Formula  Space group  System  measured  Method  Remark  Result
Ba2Y2O5  C2/m  interstitial Mg  -  r2SCAN, against HSE06's band edges  -  donor ionization energy ΔED from the conduction band edge 0.05 eV
Zr3Ni3C  Fd-3m, No. 227  -  -  DFT-r2SCAN  -  magnetic moment 0.0 Bohr magnetons per atom
BaMg6Zn4  P-6m2, No. 187  -  -  DFT-r2SCAN  -  calculated density 3.77 g/cm3; decomposition energy (negative if stable) 9 meV atom⁻¹; cohesive energy per atom 1.80 eV per atom; density of states at the Fermi level 0.39 per eV per atom
GeSiTe3(10-12) slab  P-31m, No. 162  -  -  r2SCAN+rVV10  -  E_vac − EF 4.8 eV
Er4Ni3Si  Pmm2, No. 25  -  -  DFT-r2SCAN  4f moments left out  magnetic moment 0.0 Bohr magnetons per atom
rock-salt MgSe  -  -  MgSe (zincblende, F-43m): band gap = 4.0 eV  DFT-HSE06  -  calculated E_gap 2.7 eV
FeCo6Ga5(10-10) slab  P-3m1, No. 164  -  -  DFT-r2SCAN  -  E_vac − EF 4.6 eV
La7YAg8O16  P-1  -  -  r2SCANh  -  calculated fundamental gap including spin–orbit effects 3.94 eV; calculated density 5.96 g/cm3; decomposition energy (negative if stable) 6 meV atom⁻¹
Ca2Pd9As3  C2/c  element: H  -  DFT-r2SCAN  -  avg. E_bind per interstitial H atom 0.15 eV; volume expansion upon H insertion 2.0 %; hydrogen uptake in atoms per formula unit 2
DyPdGe  Imm2, No. 44  -  -  DFT-r2SCAN  -  mean atomic volume 19 Å³/atom
CaBiS2F  P4/nmm, No. 129  -  -  the study of doping limits (r2SCAN+rVV10, against HSE06's band edges)  -  E_pin(p-type) − E_VBM -0.07 eV; n-type pinning energy below the CBM -0.20 eV
NaHf5N6  C2/m, No. 12  neutral V_N defect  -  DFT-r2SCAN  -  total magnetic moment difference (cell with one vacancy minus perfect cell) 0.00 Bohr magnetons
Ca4AuCd3  P4/mmm  -  -  DFT-r2SCAN  -  calculated density 5.42 g/cm3; decomposition energy (negative if stable) 16 meV atom⁻¹; cohesive energy per atom 2.35 eV per atom; density of states at the Fermi level 0.62 per eV per atom
ZnGa4Sb4Te  R3m, No. 160  -  -  DFT-HSE06  -  calculated smallest direct gap 0.82 eV; calculated fundamental gap including spin–orbit effects 0.58 eV
Au3Sb(NO2)4(NO3)16(11-1) slab  P-1, No. 2  -  -  r2SCAN+rVV10  -  surface energy σ 0.2 J/m2
Ag2Al2Te3Se(110) slab  C2, No. 5  -  -  HSE06, as a correction to r2SCAN+rVV10  -  ionization energy (HSE06) 5.78 eV; E_vac − E_CBM (HSE06, most stable face) 3.71 eV
Ba8Bi4O17(40-1) slab  Cm, No. 8  -  -  DFT-r2SCAN  may be polar  surface energy σ 0.6 J/m2
AgCd2InS4  Pmn21, No. 31  -  -  r2SCAN+rVV10  -  calculated density 4.85 g/cm3; decomposition energy (negative if stable) 4 meV atom⁻¹; cohesive energy per atom 3.27 eV per atom
MnCo2Ga3  P4/mmm  (111) surface  -  DFT-r2SCAN  -  E_vac − EF 4.5 eV
La3AsS3(100) slab  P213, No. 198  -  -  DFT-r2SCAN  on (100), N next to La, H to As  r²SCAN co-adsorption energy of adjacent NH3 fragments -1.40 eV
Ag2InGaTe4  I-4, No. 82  -  -  r2SCANh  -  magnetic moment 0.0 Bohr magnetons per atom
KSmP2S6  P21, No. 4  -  -  r2SCAN+rVV10  -  calculated density 3.13 g/cm3; decomposition energy (negative if stable) -29 meV atom⁻¹
Ag2InTe3  P-1, No. 2  no spin  -  r2SCAN+rVV10  -  E_form -0.2 eV per atom
Zr3PdGa3  C2/m, No. 12  -  -  r2SCAN, with faces that a learned potential relaxed and DFT didn't  -  5 nm particle formation energy from slabs optimized with a machine learning potential rather than DFT -0.451 eV per atom